DFT results

revPBE+D3(BJ) predicts that SrAuSi3 (space group I4mm) (+0.75% biaxial strain in the (001) plane) has a mean density of states in a window of roughly ±0.2 eV centred on EF of 0.257 states/eV per atom, a strain energy Es of 1.197 meV/atom and an average of the two in-plane principal stresses (tension taken as positive) of 1.020 GPa.

r2SCAN meta-GGA predicts that ω-tantalum metal (space group P6/mmm) has a mean density of states in a window of roughly ±0.2 eV centred on EF of 0.986 states/eV per atom and an average vF of 4.822 10⁵ m/s.

r2SCAN meta-GGA predicts that the lithium zirconium molybdenum oxide Li₂ZrMoO₄ (space group P-6m2) has a mean density of states in a window of roughly ±0.2 eV centred on EF of 0.611 states/eV per atom.

PBE+SOC predicts that ordered Sn₀.₅Ge₀.₁₂₅Si₀.₃₇₅ (space group Pm) has a mean density of states in a window of roughly ±0.2 eV centred on EF of 0.075 states/eV per atom.

DFT (PBEsol) gives the scandium gold germanide ScAuGe (space group P6₃mc) ((11-20)-plane biaxial strain: +3%) (remark: doubtful: the average over energy may be far from the value at the Fermi level itself, and can even change the other way) a mean density of states in a window of roughly ±0.2 eV centred on EF of 0.333 states/eV per atom.

DFT (PBE) predicts that the lead aluminum tin oxide PbAl₂SnO₆ (space group Fm-3m) (lattice parameters set to PbTi₂SnO₆ values) has a mean density of states in a window of roughly ±0.2 eV centred on EF of 0.739 states/eV per atom.

DFT (PBE) gives tungsten mononitride (space group P6₃/mmc) a mean density of states in a window of roughly ±0.2 eV centred on EF of 0.320 states/eV per atom.

DFT (PBEsol) predicts that TiHfGe₂Si₂ (space group C2) (lattice parameters set to TiTaGe₂Si₂ values) has a mean density of states in a window of roughly ±0.2 eV centred on EF of 0.331 states/eV per atom.